r2SCAN+rVV10 gives PrMg (100) deposited on iron (100), lattice match 4 a work of separation of 2.24 J/m², a shortest distance across of 2.63 Å and a contact potential of -1.22 eV. r2SCAN+rVV10 predicts that Fm-3m Pd(110) on P-3m1 SrMg2As2(0001) (remark: this method failed a lab check: work of separation) has a work of separation of 2.76 J/m². r2SCAN+rVV10 gives ScPt (110) deposited on gallium(III) selenide (010) (remark: this method failed a lab check: work of separation) a work of separation of 1.55 J/m². r2SCAN+rVV10 predicts that yttrium antimonide (100) deposited on lanthanum monoselenide (100) has a work of separation of 1.48 J/m², a shortest distance across of 3.03 Å and a contact potential of 1.75 eV. r2SCAN+rVV10 gives lutetium stannate (110) deposited on tetragonal barium titanate (110) a work of separation of 1.28 J/m², a shortest distance across of 1.99 Å and an interface dipole of -0.798 eV. r2SCAN+rVV10 gives Pm-3m SrTiO3(110) on Pnma SrIn2O4(001) a work of separation of 1.61 J/m², a shortest distance across of 1.91 Å and an interface dipole of 0.428 eV. r2SCAN+rVV10 gives Pbcn Mo2C(010) on P213 CoSi(111) a work of separation of 4.40 J/m², a shortest distance across of 1.89 Å and a contact potential of -0.649 eV. r2SCAN+rVV10 predicts that tin (100) deposited on platinum manganese (101) has a work of separation of 2.12 J/m², a shortest distance across of 2.69 Å and a contact potential of -1.01 eV. r2SCAN+rVV10 gives F-43m BAs(110) on F-43m CdSe(110) a work of separation of 0.759 J/m², a shortest distance across of 2.08 Å and an interface dipole of 0.500 eV. r2SCAN+rVV10 predicts that P63/mmc ScTe(10-10) on Fm-3m Rh(110) has a work of separation of 2.70 J/m², a shortest distance across of 2.47 Å and a contact potential of -0.918 eV. r2SCAN+rVV10 gives tin (100) in contact with scheelite-structured calcium molybdate (001) (remark: this method failed a lab check: a work of adhesion's change between two substrates) a work of separation of 0.330 J/m², a work of adhesion (at most twice the metal's surface energy) of 0.331 J/m² and a contact angle of 116 degrees. r2SCAN+rVV10 gives dysprosium oxide (110) deposited on tetragonal hafnium oxide (100) a work of separation of 3.25 J/m², a shortest distance across of 2.08 Å and an interface dipole of -1.21 eV.